crystal & system & functional & remark & energy change on moving the solute from its most stable bulk W site to the most stable segregation site (negative if bound) [eV] \\
\hline
B at the Σ17 (530)[001] symmetric tilt grain boundary in bcc W & 1.14 solute atoms per nm² & RPBE & the same calculation in r2SCAN missed its lab check & -3.60 \\